{"formula": "SrRu2O6", "sg": "P-31m", "case": "N substituting for O, 1 in 18", "xc": "HSE06", "calculated highest occupied to lowest unoccupied eigenvalue gap [eV]": 0.000}